First-principles data

r2SCAN+rVV10 predicts that C2H2 adsorbed on α-cristobalite SiO2(101) with 2.4 OSiMe3 and 2.4 OH per nm² (coverage 0.61 per nm², intact) (remark: one of several forms of this termination; at best metastable, as a reacted form is lower in r2SCAN+rVV10) has a shortest nonbonded distance from adsorbate H to surface O of 2.16 Å, a largest change in C-H bond length on adsorption of 0.007 Å and a largest change in C-C bond length on adsorption of 0.003 Å.